DFT results

r2SCAN molecular dynamics predicts that the recoil ejection of SiF from the surface of H-capped Si(111) (one H per first-layer Si) functionalized with 5.2 F per nm² by displacement of H (T = 0 K, supercell area 1.15 nm², one trajectory following a 7.459 eV outward normal recoil of the whole SiF species, with its Si atom 1.62 Å deeper than the topmost atom and 3 Si–Si bonds to the surface) has a restoring force on the SiF group at t = 146.8 fs of 0.31 eV/Å.